Simulation summary

| formula | space group | method | result |
|---|---|---|---|
| copper indium gallium selenide CuInGa4Se8 | P-42m, No. 111 | r2SCAN | rms displacement along one axis (Cu, 0 K) 5.3 pm; rms displacement along one axis (Cu, 300 K) 13.1 pm; rms displacement along one axis (Ga, 0 K) 4.4 pm; rms displacement along one axis (Ga, 300 K) 10.3 pm; rms displacement along one axis (Se, 0 K) 4.3 pm; rms displacement along one axis (Se, 300 K) 10.1 pm |
| SSc6Te2 | C2/m, No. 12 | PBEsol+SOC | phonon energy below which half of the resistivity at 77 K lies 14 meV |
| titanium(III) borate | C2/c, No. 15 | r²SCAN+U | highest mode slope 4.1 cm-1/GPa; highest mode Gruneisen parameter 0.61; least Gruneisen parameter of modes from 50 cm-1 -0.92; bulk modulus 183 GPa |
| strontium iodide SrI3 | P-1, No. 2 | r²SCAN+rVV10 | formation energy -1.4 eV/atom |